We ran r2SCAN+rVV10 on a Zn-on-Cu substitution (site 3 of 3) in monoclinic AlCu<sub>5</sub>Pt<sub>6</sub> in C2/m (1 in 15) and found that its DOS near E<sub>F</sub> (about ±0.4 eV) is 0.508 states/eV per atom.